{"formula": "wurtzite InSb", "case": "(11-20) in-plane biaxial strain of -0.5%", "xc": "revPBE+D3(BJ)", "lowest optical phonon at the zone centre (negative if imaginary) [cm⁻¹]": 19.66}